Computed values

Crystal; Symmetry; System; Functional; Remark; Electron work function [eV]
MnRaSbF(100) slab; No. 129; 4.5 Å thick; r²SCAN; not the ground state; 3.20
BiPd₄Pt(010) slab; No. 12; 8.5 Å thick; MS0; -; 4.68
Ir₂V(001) slab; No. 141; 11.5 Å thick; GGA-PBEsol; -; 5.18
Zr3Au3Cu2; P-62m; (10-10) surface, 17.8 Å film; GGA-PBEsol; -; 4.56
Sc₃O(101̄0) slab; No. 167; 6.4 Å thick; r²SCAN; -; 3.07
Mg4PdBi; C2/c; (001) surface, 10.5 Å film; r2SCAN+SOC; -; 3.65
VB₃(112̄0) slab; No. 166; 4.4 Å thick; HSE; -; 4.84
BaPd2Ge; P63/mmc; (11-20) surface, 8.8 Å film; r²SCAN; -; 3.16
Nb2IrPdSi2; Pmc21; (010) surface, 7.3 Å film; r²SCAN; -; 4.52
Cr₅V₄(110) slab; No. 139; 12.2 Å thick; HSE; -; 4.94
Sn₃PtRu₂Mg₃(101̄0) slab; No. 189; 19.4 Å thick; r2SCAN+SOC; -; 4.16
LaNiAu2; Cmcm; (110) surface, 11.5 Å film; HSE; -; 4.25
CuCo₂Nb(110) slab; No. 225; 4.1 Å thick; GGA-PBEsol; -; 4.43
Au₄Si(110) slab; No. 20; 14.0 Å thick; HSE; -; 4.96
Pt₃Mo(110) slab; No. 47; 4.5 Å thick; HSEsol; -; 5.51
Al₅Ni(112̄0) slab; No. 164; 4.2 Å thick; HSE; -; 4.41